First-principles data

Sb on Ga's site in zinc-blende GaAs (F-43m) (charge +2) was studied in r²SCAN, where its interatomic separation r(Sb-As) for the 4 As atoms closest to Sb equals 2.62 angstrom and its Sb–As stretching force constant for the 4 nearest As neighbors equals 6.1 eV/Å².

Within r²SCAN, Sb<sub>Al</sub> in zincblende aluminum arsenide (F-43m) (charge state +2) is found to have an interatomic separation r(Sb-As) for the 4 As atoms closest to Sb of 2.62 angstrom and a Sb–As stretching force constant for the 4 nearest As neighbors of 6.0 eV/Å².